When Hg3Zn5S5Se3 [#156] (-0.5% biaxial strain in the (0001) plane) is calculated with HSE, the calculated electronic band gap is 0.68 eV. When BiSbSi2O7 [C2] is calculated with B3PW91, the calculated electronic band gap is 3.75 eV. We ran HISS on AgNi3Sn3 [#8] and found that its calculated electronic band gap is 0.00 eV. We ran HISS on CH7P7O4 [#7] (+2% biaxial strain in the (100) plane) and found that its calculated electronic band gap is 2.11 eV. We ran HSE on Hf2PdP [#63] and found that its calculated electronic band gap is 0.00 eV. We ran r²SCAN on high-temperature BaSiO3 (at 6 GPa) and found that its calculated electronic band gap is 5.83 eV. When KAg2PCl6 [#146] (+3% biaxial strain in the (0001) plane, other dimensions held) is calculated with HSE, the calculated electronic band gap is 3.89 eV. When HfZr2Se6 [#162] (P-31m order with 33% unlike pairs) is calculated with SG4, the calculated electronic band gap is 0.30 eV. We ran r²SCAN on TiRu3 [#221] and found that its calculated electronic band gap is 0.00 eV. When LaIrFeB2 [#119] is calculated with HISS, the calculated electronic band gap is 0.00 eV. When V4Co5Sb5 [I-4] (+1% biaxial strain in the (100) plane) is calculated with HSE, the calculated electronic band gap is 1.31 eV. When Ag3P11 [#8] (-1.5% biaxial strain in the (001) plane) is calculated with GGA-PBEsol, the calculated electronic band gap is 0.63 eV. When UBi2O6 [P-3m1] (+3% biaxial strain in the (0001) plane, other dimensions held) is calculated with PBEsol+SOC, the calculated electronic band gap is 1.53 eV. We ran GGA-PBEsol on La3GeN2 [#139] and found that its calculated electronic band gap is 0.00 eV. When GaAlPAs [Pmm2] is calculated with HSE, the calculated electronic band gap is 1.90 eV. When SrMn2Al9 [#191] is calculated with PBEsol+DMFT, the calculated electronic band gap is 0.00 eV. When SrZrO3 [#63] is calculated with HSE, the calculated electronic band gap is 5.10 eV. When Cu2ZnSiS3Te [#8] (Cm order with 50% unlike pairs) is calculated with B1WC, the calculated electronic band gap is 1.85 eV. We ran WC on NaLiCrO4 [#82] and found that its calculated electronic band gap is 3.11 eV. When Sc6GaAl [#187] is calculated with GGA-PBEsol, the calculated electronic band gap is 0.00 eV. When V6WPd [#65] is calculated with GGA-PBEsol, the calculated electronic band gap is 0.00 eV. When LiCoN [#31] (+3% biaxial strain in the (010) plane) is calculated with HSE, the calculated electronic band gap is 0.00 eV. When Na4LiI5 [R-3m] is calculated with HSE, the calculated electronic band gap is 4.70 eV. When PtPd4Ag3Au [#44] (+1.12% shear strain between [001] and [100]) is calculated with GGA-PBEsol, the calculated electronic band gap is 0.00 eV.